Calculated properties

## WCrMn4 (F-43m), Ni substituting for Cr, 1 in 4
DFT-PBEsol results
D(E) averaged from about 0.4 eV below to about 0.4 eV above E_F: 1.251 states/eV per atom